Simulation summary

An O atom (bonded to 1 In, 1 Ga and 2 Zn at 1.91 to 2.37 Å) in melt-quenched amorphous InGaZnO4 (quench rate 270 K/ps) (quenched sample no. 4, free of defects) was studied in r²SCAN (remark: such values missed their lab check; a learned potential made the glass), where its C_Q(¹⁷O) equals 5.37 MHz and its asymmetry η_Q of the quadrupole coupling tensor equals 0.72.